| Crystal | Symmetry | Functional | Magnetic moment [μB/atom] |
|---|---|---|---|
| GaZr₂AsTeS | P-4m2 | DFT-r2SCAN | 0.00 |
| W₂NiPt₃ | Pmmn | DFT-r2SCAN | 0.00 |
| LiAlSi₂N₄ | I-4 | DFT-r2SCAN | 0.00 |
| CuAl2O4 | Fd-3m | DFT-r2SCAN | 0.00 |
| KLa₄In₂N₃ | R-3m | DFT-PBEsol | 0.00 |
| Sb₃TeSe₃ | I-43m | r2SCAN+rVV10 | 0.00 |
| CoB₂ | Pnma | DFT-r2SCAN | 0.00 |
| Ca₂N | Fd-3m | r2SCAN+rVV10 | 0.00 |